Task: estimate the transition-state theory on HSE06-D3(BJ)//r2SCAN+rVV10 result for the ligand transfer F* + SiBr4 → Br* + SiFBr3, which hands Br to a top In atom (originally bonded to 3 O and 3 F) on In₂O₃(111) (bixbyite, Ia-3, fluorinated surface, 3.4 F/nm²) (1.78 nm² slab cell) (remark: r2SCAN+rVV10 missed its lab check on barriers; a higher saddle may lie on the way; a lower path may exist; the barrier may be largely the molecule's release from another site).
Answer: log10 of the rate per empty site in s⁻¹ for gas-phase reactant at 1 Torr crossing the barrier at 250 °C 0.2 and log10 of the rate per empty site in s⁻¹ for gas-phase reactant at 1 Torr crossing the barrier at 350 °C 0.3